First-principles data

[HSE] silicon (Si), complex of nitrogen at a substitutional site and gold at a substitutional site (NSi–AuSi), charge -1, spin 1/2, about Cs symmetry, nucleus: Si with 3 Si at 2.31 to 2.35 Å and 1 Au at 2.38 Å, 2.38 Å from the atom with the most spin, mean of 2 alike: Voronoi spin population of the atom = 0.187 electrons, s-orbital spin population in the atom's PAW sphere = 0.014 electrons, PAW-sphere p spin population of the atom = 0.068 electrons, d contribution to the site's PAW-sphere spin magnetisation = 0.001 electrons
[HSE] 4H-silicon carbide (space group #186), complex of a missing silicon atom and arsenic substituting for silicon (VSi–AsSi), 4H polytype, charge -1, spin 1, on the quasi-cubic site of Si and the quasi-cubic site of Si, about C1 symmetry, nucleus: Si with 4 C at 1.83 to 1.90 Å, 4.92 Å from the atom with the most spin: Voronoi spin population of the atom = 0.007 electrons, s-orbital spin population in the atom's PAW sphere = -0.004 electrons, PAW-sphere p spin population of the atom = -0.007 electrons, d contribution to the site's PAW-sphere spin magnetisation = 0.011 electrons
[HSE] beta-Si3N4 (space group P63/m), P on Si's site next to a vacancy of N, charge -1, spin 1/2, on the N site with 3 Si at a mean 1.74 Å, about C1 symmetry, nucleus: Si with 4 N at 1.73 to 1.74 Å, 5.03 Å from the atom with the most spin (remark: this charge is never the stable one): Voronoi spin population of the atom = 0.014 electrons, s-orbital spin population in the atom's PAW sphere = 0.005 electrons, PAW-sphere p spin population of the atom = 0.006 electrons, d contribution to the site's PAW-sphere spin magnetisation = 0.001 electrons
[PBEsol on HSE06 geometries] monoclinic HfO2 (space group P21/c), C on O's site next to interstitial F, charge 0, spin 1/2, on the O site with 3 Hf at a mean 2.08 Å, about C1 symmetry, nucleus: Hf with 7 O at 2.04 to 2.22 Å, 3.29 Å from the atom with the most spin (remark: a lower, rearranged state exists): Voronoi spin population of the atom = 0.014 electrons
[HSE] α-quartz silicon dioxide, complex of a missing oxygen atom and tin substituting for silicon (VO–SnSi), charge +1, spin 1/2, about C1 symmetry, nucleus: Si with 4 O at 1.58 to 1.81 Å, part of the defect, 4.13 Å from the atom with the most spin (remark: this charge is never the stable one): Voronoi spin population of the atom = 0.001 electrons